First-principles data

## Bi3Sr5 (space group No. 193), barium-on-strontium substitution (3-fold site), 1/20 substitution
DFT-PBEsol results
density of states within about 0.4 eV of the Fermi level: 0.330 states/eV per atom

## Zn3GeSb4 (space group I-42m), neutral Zn interstitial, 32-atom cell
DFT (r2SCAN) results
density of states within about 0.4 eV of the Fermi level: 0.371 states/eV per atom

## PdTeI2, sulfur-on-iodine substitution (2-fold site) in a sheet, dopant: S, 12.5%
DFT-PBEsol results
density of states within about 0.4 eV of the Fermi level: 0.388 states/eV per atom

## CaNbPd6 (space group P4/mmm), La substituting for Ca, 1 in 4
BEEF-vdW results
density of states within about 0.4 eV of the Fermi level: 0.289 states/eV per atom